First-principles data

- [PtCl3(OH)(H2O)2] in water, octahedral, spin multiplicity 1: ωB97M-V/SMD//B3LYP-D4 with no outer waters minimum platinum–chlorine Wiberg bond index 0.47, max. WBI(Pt–Cl) 0.64, Pt–OH Wiberg bond index 0.64, Pt–OH₂ bond order (Wiberg) 0.27
- [PtCl4(H2O)2] in water, octahedral, spin multiplicity 1: ωB97M-V/SMD//B3LYP-D4 with no outer waters minimum platinum–chlorine Wiberg bond index 0.48, max. WBI(Pt–Cl) 0.65, Pt–OH₂ bond order (Wiberg) 0.26